Calculated properties

HfPdZn11 (space group C2/m) by r2SCAN -> formation energy per atom -0.19 eV atom⁻¹
monoclinic C17H19ClN2O3 (space group C2) by r2SCAN+rVV10 -> formation energy per atom -0.20 eV atom⁻¹
triclinic K2MgSi4O10 (space group P-1) by r2SCAN -> formation energy per atom -2.91 eV atom⁻¹
MnPS4 (space group P-1) by r2SCAN+rVV10 -> formation energy per atom -0.55 eV atom⁻¹